Simulation summary

Ca6Si2SO (C2/m) | AM05 | reciprocal of the direction-averaged inverse hole effective mass 0.204 mₑ
KSnFBr2 (P2_1/m), sheet, 2-layer slab | r²SCAN+D3(BJ) | reciprocal of the direction-averaged inverse hole effective mass 0.919 mₑ
Pb4CdS3Se2 (I4mm) | DFT (r2SCAN) | reciprocal of the direction-averaged inverse hole effective mass 0.246 mₑ
KBiSSe (R3m) | hybrid DFT (HSE06) (remark: doubtful) | reciprocal of the direction-averaged inverse hole effective mass 1.531 mₑ
ZnIn2Se4 (P3m1) | r²SCAN+rVV10 | reciprocal of the direction-averaged inverse hole effective mass 0.214 mₑ
BeZnGe2As4 (I-4) | r²SCAN+D3(BJ)-ATM | reciprocal of the direction-averaged inverse hole effective mass 0.167 mₑ
Pb6STe5 (P-3m1) | DFT (PBEsol) | reciprocal of the direction-averaged inverse hole effective mass 0.110 mₑ | modulus of rigidity (Hill average) 27.41 GPa | Young's modulus (Voigt–Reuss–Hill average) 68.80 GPa | elastic stiffness c11 81.91 GPa | elastic stiffness c12 22.69 GPa
In2NbVO8 (I-4) | DFT (r2SCAN) | reciprocal of the direction-averaged inverse hole effective mass 1.901 mₑ
CrAsTe (Pca21) | SCAN+rVV10 (remark: doubtful) | reciprocal of the direction-averaged inverse hole effective mass 0.279 mₑ
Rb2CaZn2Se4 (C2/m) | hybrid DFT (HSE06) (remark: doubtful) | reciprocal of the direction-averaged inverse hole effective mass 0.831 mₑ
B5P2AsBi2 (P1) | PBEsol+D3(BJ) | reciprocal of the direction-averaged inverse hole effective mass 0.369 mₑ
GaAl4As4Sb (I-4m2) | DFT (PBEsol) | reciprocal of the direction-averaged inverse hole effective mass 0.190 mₑ | modulus of rigidity (Hill average) 37.05 GPa | Young's modulus (Voigt–Reuss–Hill average) 93.88 GPa | elastic stiffness c11 124.5 GPa | elastic stiffness c12 27.25 GPa
PbCd3Se2Te2 (Amm2) | MS-PBEl | reciprocal of the direction-averaged inverse hole effective mass 0.685 mₑ
Sr3PbTe4 (P4/mmm) | DFT (PBEsol) | reciprocal of the direction-averaged inverse hole effective mass 0.207 mₑ | modulus of rigidity (Hill average) 21.73 GPa | Young's modulus (Voigt–Reuss–Hill average) 54.67 GPa | elastic stiffness c11 66.84 GPa | elastic stiffness c12 37.14 GPa
Mg2HgZnSe2S2 (C2) | DFT (PBEsol) | reciprocal of the direction-averaged inverse hole effective mass 0.416 mₑ | modulus of rigidity (Hill average) 18.78 GPa | Young's modulus (Voigt–Reuss–Hill average) 50.80 GPa | maximum zone-centre phonon frequency ω_max of the modelled cell 344.3 cm-1 | ΔH_mix relative to Mg2HgZnSe4 (I-42m) and Mg2HgZnS4 (I-42m) 3.404 meV/atom | Poisson's ratio νH in the Hill approximation 0.352
CdAlCl4 (P-1) | r²SCAN+D3(BJ) (remark: doubtful) | reciprocal of the direction-averaged inverse hole effective mass 2.652 mₑ
Er2Zr2O7 (C2/m) | DFT (r2SCAN) (remark: doubtful) | reciprocal of the direction-averaged inverse hole effective mass 8.136 mₑ
CuAsO2 (P-1), sheet, 1 ML | r²SCAN+D3(BJ) | reciprocal of the direction-averaged inverse hole effective mass 0.913 mₑ
CuCd2GaTeS3 (Cm) | hybrid DFT (HSE06) | reciprocal of the direction-averaged inverse hole effective mass 0.418 mₑ | ΔH_mix relative to CuCd2GaTe4 (I-42m) and CuCd2GaS4 (I-42m) 29.55 meV/atom
CaPbGeO4 (Fdd2) | DFT (LDA) | reciprocal of the direction-averaged inverse hole effective mass 1.374 mₑ
MgCd2ZnO4 (C2/m) | DFT (PBEsol) (remark: doubtful) | reciprocal of the direction-averaged inverse hole effective mass 0.875 mₑ
Cd4MnS4Se (I-4) | DFT (r2SCAN) | reciprocal of the direction-averaged inverse hole effective mass 0.339 mₑ | maximum atom-resolved spin moment 4.369 Bohr magnetons
SnZrBr6 (R-3) | DFT (LDA) | reciprocal of the direction-averaged inverse hole effective mass 1.127 mₑ
CaZrO3 (R-3) | TASK (remark: doubtful) | reciprocal of the direction-averaged inverse hole effective mass 2.514 mₑ